First-principles data

Within r2SCAN+rVV10, NaHgI (No. 63) is found to have a heat of formation of -0.92 eV/atom.
NaPd5 (No. 191) was studied in PBEsol, where its heat of formation equals 0.07 eV/atom.
YCo4B (No. 191) was studied in r2SCAN, where its heat of formation equals -0.20 eV/atom.
Within r2SCAN+rVV10, Li2SnBi (No. 225) is found to have a heat of formation of -0.34 eV/atom.
Within r2SCAN, LuN6 (No. 176) is found to have a heat of formation of -0.16 eV/atom.
Within r2SCAN, NaLiSiO3 (No. 9) is found to have a heat of formation of -2.64 eV/atom.
lithium zinc thiophosphate (LiZnPS4) (No. 82) was studied in optB86b-vdW, where its heat of formation equals -0.69 eV/atom.
Within r2SCAN, SrPd3H (Pm-3m) is found to have a heat of formation of -0.40 eV/atom.
In experiments on BaSiF6 (R-3m), the formation enthalpy is -705.6 kcal/mol (298 K). Within r2SCAN+rVV10, barium hexafluorosilicate (BaSiF6) (No. 166) is found to have a heat of formation of -3.89 eV/atom.
ScGe2As3S (No. 156) was studied in r2SCAN+rVV10, where its heat of formation equals -0.56 eV/atom.
Within r2SCAN+rVV10, TlDyP2Se6 (P21) is found to have a heat of formation of -0.76 eV/atom.
RbCu3Br2Cl2 (No. 5) was studied in r2SCAN, where its heat of formation equals -0.87 eV/atom.
Measurements on WOBr3 (phase not stated) find a formation enthalpy of -527 kJ/mol (single crystal). tungsten oxytribromide (WOBr3) (No. 136) was studied in r2SCAN, where its heat of formation equals -1.10 eV/atom.
Within r2SCAN, ZnP2S4 (No. 9) is found to have a heat of formation of -0.35 eV/atom.
Within r2SCAN, BaAlGe (No. 194) is found to have a heat of formation of -0.58 eV/atom.
Within r2SCAN, NaLiWO4 (Imma) is found to have a heat of formation of -2.35 eV/atom.
Within r2SCAN+U, WSiO4 (No. 12) is found to have a heat of formation of -2.45 eV/atom.
Within r2SCAN, KPt4P2 (Cmmm) is found to have a heat of formation of -0.55 eV/atom.
Within r2SCAN+rVV10, BaBe2Cl6 (No. 5) is found to have a heat of formation of -2.13 eV/atom.
K2MgH4 (No. 139) was studied in r2SCAN+rVV10, where its heat of formation equals -0.37 eV/atom.
Within r2SCAN+rVV10, vanadium dioxyfluoride (VO2F) (No. 9) (spin polarisation off) is found to have a heat of formation of -2.67 eV/atom.
Within r2SCAN, Ti2MoRh (No. 225) is found to have a heat of formation of -0.54 eV/atom.
Within r2SCAN, BeV2O6 (C2) is found to have a heat of formation of -2.59 eV/atom.
Within r2SCAN, LiSi8 (No. 121) is found to have a heat of formation of 0.07 eV/atom.